Computed values

r²SCAN predicts that Bi-substituted polar orthorhombic HfO$_{2}$ with Bi on 6.25% of cation sites and 1.56% of the O sites vacant to compensate it (stress-free, one quasi-random Hf30Bi2O63 cell) (remark: not checked against measurements) has an a lattice parameter of 5.282 Å, a b lattice parameter of 5.047 Å and a lattice parameter c of 5.093 Å.

LDA gives zb-AlN:Mg,Si with Mg on 8.33% and Si on 8.33% of cation sites (stress-free, one quasi-random Al40Mg4Si4N48 cell) (remark: not checked against measurements) an a lattice parameter of 4.348 Å.

HSE gives Mg,O-codoped wurtzite Al$_{0.67}$Sc$_{0.33}$N with 2.08% of the cation sites occupied by Mg and 2.08% of the anion sites by O (stress-free, one quasi-random Al31Sc16MgN47O cell) (remark: not checked against measurements) an a lattice parameter of 3.268 Å and a lattice parameter c of 4.990 Å.

LDA gives Gd-substituted polar orthorhombic HfO$_{2}$ with Gd on 12.5% of cation sites and 3.12% of the O sites vacant to compensate it ((111) film at -2% biaxial strain, one quasi-random Hf28Gd4O62 cell) (remark: not checked against measurements) an a lattice parameter of 5.154 Å, a b lattice parameter of 4.997 Å and a lattice parameter c of 5.057 Å.

HSE predicts that the polar Pca2₁ phase of HfO$_{2}$ with 3.12 cat.% Al and 3.12 cat.% Nb (stress-free, one quasi-random Hf30AlNbO64 cell) (remark: not checked against measurements) has an a lattice parameter of 5.247 Å, a b lattice parameter of 5.016 Å and a lattice parameter c of 5.050 Å.

r²SCAN gives layered hexagonal (held flat) GaN with Be on 4.17% of the cation sites and O on 4.17% of the anion sites (stress-free, one quasi-random Ga46Be2N46O2 cell) (remark: not checked against measurements) an a lattice parameter of 3.277 Å and a lattice parameter c of 4.789 Å.

r²SCAN gives rock-salt Al$_{0.67}$Sc$_{0.33}$N doped with 2.08 at.% Y (cation basis) (stress-free, one quasi-random Al31Sc16YN48 cell) (remark: not checked against measurements) an a lattice parameter of 4.242 Å.

r²SCAN+rVV10 gives Gd-substituted polar orthorhombic Hf$_{0.5}$Zr$_{0.5}$O$_{2}$ with Gd on 12.5% of cation sites and 3.12% of the O sites vacant to compensate it ((111) film at -2% biaxial strain, one quasi-random Hf14Zr14Gd4O62 cell) (remark: not checked against measurements) an a lattice parameter of 5.221 Å, a b lattice parameter of 5.061 Å and a lattice parameter c of 5.123 Å.